At the DFT (PBE) level, the (11-20) surface plane of ordered InP₀.₅Sb₀.₅ (space group R3m) (6.6 Å film) (remark: doubtful: it includes the strain energy of another functional's geometry) shows a surface energy of 0.43 J/m2.
At the HSE06@PBE level, the (100) surface plane of rutile HfO₂ (9.7 Å film) shows an electron affinity (EA) of 3.01 eV. When HfO2 (phase not stated) is measured, the electron affinity is 2.7 eV.